| crystal | space group | method | remark | net magnetic moment μ [μ_B/atom] |
|---|---|---|---|---|
| orthorhombic Os₂Sn₃ | Pbcn, No. 60 | r²SCAN | - | 0.00 |
| orthorhombic ZnIn₂SnO₆ | Ibca, No. 73 | r²SCAN | - | 0.00 |
| Ba2GaGeN | P21/m | r²SCAN | - | 0.00 |
| tetragonal In₄S | I4/m, No. 87 | r²SCAN+rVV10 | - | 0.00 |
| trigonal Ca₄Sb₂O₉ | P3̄c1, No. 165 | HSE06 | - | 0.00 |
| MgSn2As2 | Cmc21 | r²SCAN+rVV10 | - | 0.00 |
| Ti2VMo2 | I4/mmm | r²SCAN | the magnetic order is undecided | 0.00 |
| rhombohedral TiTa₄ | R3̄m, No. 166 | r²SCAN | the magnetic order is undecided | 0.11 |
| trigonal In₂Te | P3̄m1, No. 164 | HSE06+D3 | - | 0.00 |
| α-Ga₂O₃ | R3̄c, No. 167 | PBE0 | - | 0.00 |
| rhombohedral NaTbSe₂ | R3̄m, No. 166 | r²SCAN | 4f moments left out | 0.00 |
| La2Zr2O7 | Fd-3m | r²SCAN | - | 0.00 |
| Zr3TiO8 | Fmm2 | r²SCAN | - | 0.00 |
| cubic W₃Mo | Fm3̄m, No. 225 | r²SCAN | - | 0.00 |
| orthorhombic NdCo₂In | Pmma, No. 51 | r²SCAN | 4f moments left out; the magnetic order is undecided | 0.92 |
| rhombohedral GaGeSe | R3̄m, No. 166 | r²SCAN+rVV10 | - | 0.00 |